Calculated properties

Q: What does PBEsol on r²SCAN geometries give for Be_Ta substitutional defect in amorphous Ta2N (unweighted average over sites) (remark: not checked against measurements; a learned potential made the glass; sites were chosen for an easy hop of the host's atom)?
A: The energy barrier for hopping into an adjacent Ta vacancy is 0.68 eV.